DFT results

Within PET-OMat-S (machine-learned potential), CaMgAg3AuIn2 (space group Cm) (remark: doubtful) is found to have an energy of mixing ΔE_mix (reference states: CaMgAu4In2 and CaMgAg4In2, both in space group R-3m) of 5.158 meV/atom.